hybrid DFT (HSE06) predicts that the (101) surface of Hf2Rh2Au in P4/mbm (10.3 Å film) (remark: doubtful: it includes the strain energy of another functional's geometry) has a surface energy γ of 1.85 J/m2.
TPSS gives Al$_{4}$Ni$_{3}$Co$_{2}$Ti in P4mm a DOS near E$_{F}$ (about ±0.4 eV) of 0.662 states/eV per atom.
HISS gives a freestanding sheet of SnZrS$_{4}$ in P2$_{1}$/m (layer count 1) an IP of 7.66 eV.
vdW-DF3-opt2 gives Sn$_{3}$Zn$_{4}$AuSr$_{2}$ in C222 a DOS near E$_{F}$ (about ±0.4 eV) of 0.335 states/eV per atom.
HSE03 gives Ga$_{3}$AlMg$_{10}$Ca$_{2}$ in C2 (remark: doubtful: the cell and its end members may not have kept one structure) a mixing enthalpy with respect to Immm CaMg$_{5}$Ga$_{2}$ and Immm CaMg$_{5}$Al$_{2}$ of 3.558 meV/atom.
DFT (r2SCAN) predicts that the (11$\bar{2}$0) face of Sc$_{2}$LaNO$_{2}$ in P$\bar{3}$m1 (d$_{slab}$ = 9.7 Å) has a mean NN distance of 2.170 Å, a vertical distance between the film's topmost and bottommost nuclei of 8.644 Å and a minimum interatomic distance of 2.011 Å.
DFT (LDA) gives a neutral vacant Al site (Va$_\text{Al}$) (5-fold site) in Al$_{2}$O$_{3}$ (alumina) in P6$_{3}$/mmc (40-atom supercell) a cell spin magnetic moment of 2.998 μB and a largest local magnetic moment (spin contribution) of 0.380 μB.
DFT (r2SCAN) gives the (11$\bar{2}$0) face of SrBaLi$_{2}$Sb$_{2}$ in P$\bar{3}$m1 (d$_{slab}$ = 7.2 Å) an electron affinity χ of 2.54 eV.